Computed values

| Compound | Method | Remark | Electron injection barrier [eV] | Hole injection barrier [eV] |
|---|---|---|---|---|
| fcc Th(100) on top of tetragonal Sr4P2O(001) | r²SCAN+rVV10 with HSE06 band edges | this method failed a lab check: a barrier's change between two metals on one substrate | 0.03 | 1.88 |